Simulation summary

Compound	Space group	System	Theory	Static dielectric constant
strontium peroxide (SrO2)	Cmcm, #63	-3% [100] uniaxial strain, lateral dimensions fixed	GAM	7